Simulation summary

PBEsol predicts that Cd₂Ge₂PBi₂As [No. 1] (P1 configuration, 50% heteroatomic pairs) has an E_f of 0.09 eV/atom.
SOGGA predicts that Ni₃Co₄Ag [No. 12] (remark: doubtful: it includes the strain energy of another functional's geometry) has an E_f of 0.19 eV/atom.
HSE06 gives InLaBi₂O₆ [No. 146] an E_f of -1.84 eV/atom.
OFR2 gives RhCa₂ [No. 62] (remark: doubtful: it includes the strain energy of another functional's geometry) an E_f of -0.24 eV/atom.
HSE06 predicts that Ni₂PdSc₃ [No. 123] has an E_f of -0.68 eV/atom.
PBEsol gives Sn₂Ge₂Si₃ [No. 160] an E_f of 0.10 eV/atom.
PET-MAD-S 1.6 (machine-learned potential) predicts that GeSi₂ [No. 156] has an E_f of 0.00 eV/atom.
r2SCAN predicts that Pb₃Ru₄Mn [No. 139] has an E_f of 0.33 eV/atom.